DFT results

bare TiN(100), surface Ti atom (bonded to 5 N, and to Se of the adsorbate; 0.1 Å below the adsorbate-free surface's top heavy atom) beside intact adsorbed H2Se, coverage 0.86 per nm² by r2SCAN+rVV10 → minimum Ti–N bond length 2.06 Å, max. Ti-N bond distance 2.13 Å, r(Ti_surf–Se_ads) 2.81 Å
pristine p(2×2)-reconstructed Ge(100) with buckled dimers, Ti atom (in C6H18N3Ti; bonded to 3 N, and to Ge of the surface) of the adsorbed product of the step Ti(NMe2)4 → Ti(NMe2)3* + NMe2*, coverage 0.78 per nm² by r2SCAN+rVV10 (remark: the product may have lower forms) → minimum Ti–N bond length 1.87 Å, max. Ti-N bond distance 2.14 Å, distance from adsorbate Ti to the bonded surface Ge atom 2.59 Å, height relative to the topmost heavy atom of the surface before adsorption 1.4 Å